Simulation summary

| compound | case | functional | remark | saddle-point energy relative to the initial site, ZPE not included [eV] |
|---|---|---|---|---|
| inward migration of P at the CoSi2(111) surface with Si termination | 2.0 P atoms/nm², from the lowest-energy site within 2.58 Å below the surface to the lowest-energy site at a depth of 2.58–5.16 Å | r²SCAN+rVV10 on rescaled rev-vdW-DF2 geometries | not checked against measurements; the thin clean slab is slightly more stable with its upper planes slid; metastable, as a structure with a displaced host atom lies over 1 eV lower; a whole plane shifted sideways, so it may depend on the slab's size; a lower minimum on the outer side makes the barrier from there higher; the saddle leads to a state with a displaced host atom; not the effective barrier, as the route passes a lower minimum that would trap the atom | 0.67 |
| outward hopping of O atoms at the CoSi(100) surface with Co/Si termination | initial state: most stable site 2.15–4.3 Å deep, final state: most stable subsurface site down to 2.15 Å, moving atom: the most weakly adsorbed of 8 O per cell (10.3 nm⁻²), others remain adsorbed | rev-vdW-DF2 | not checked against measurements; not the effective barrier, as the route passes a lower minimum that would trap the atom | 0.83 |